Formula; Space group; Case; Method; Result
monoclinic BaPI; Cc; biaxially strained by +0.8% in the (010) plane; GGA-PBE; "cell length a 10.22 Å; b lattice parameter 5.033 Å; length of lattice vector c 9.738 Å; density 4.414 g/cm³; average nearest-neighbor distance ⟨dNN⟩ 2.878 Å; minimum first-shell distance around I 2.633 Å"
MgSnO2; P4mm; at 2 GPa; r2SCAN+D3(BJ); "cell length a 3.790 Å; length of lattice vector c 4.449 Å; density 4.548 g/cm³; average nearest-neighbor distance ⟨dNN⟩ 2.028 Å; average distance from the Mg site to its 4 nearest neighbors 1.979 Å"
rhombohedral NaKClI; R3m; P = 2 GPa; GGA-PBE; "cell length a 4.381 Å; length of lattice vector c 21.92 Å; density 3.069 g/cm³; average nearest-neighbor distance ⟨dNN⟩ 3.009 Å; average distance from the K site to its 6 nearest neighbors 3.239 Å"
Ge2ZrTiO6; Pmm2; -; GGA-PBEsol; "cell length a 3.862 Å; b lattice parameter 7.657 Å; length of lattice vector c 4.419 Å; density 4.833 g/cm³; average nearest-neighbor distance ⟨dNN⟩ 1.948 Å"